Compound & Case & Theory & Remark & Net Co growth per cycle (100 °C) [atoms/nm²] & Net Si growth per cycle (100 °C) [atoms/nm²] & Net Co growth per cycle (200 °C) [atoms/nm²] & Net Si growth per cycle (200 °C) [atoms/nm²] & Net Co growth per cycle (300 °C) [atoms/nm²] & Net Si growth per cycle (300 °C) [atoms/nm²] \\
\hline
Co(iPr-DAD)2/purge/SiCl₄/purge/H₂/purge cycle for thermal ALD of CoSi₂ on Co/Si-terminated CoSi₂(110) & doses: 10 Pa for 2 s then 100 Pa for 10 s then 100 Pa for 10 s, with 5 s purges, iPr-dad: 1,4-diisopropyl-1,4-diazabutadiene & a mean-field microkinetic model on optB88-vdW//rev-vdW-DF2 (worse than guessing on published processes) & this model missed its lab check; the model has no sink for the precursor's carbon, so any that stays limits growth; some by-products' volatility is assumed; no growth of CoSi2, with solid Si3N4 favoured; that may be false, as this functional puts deposition too far uphill & 0.00 & 0.00 & 0.00 & 0.00 & 0.00 & 0.00 \\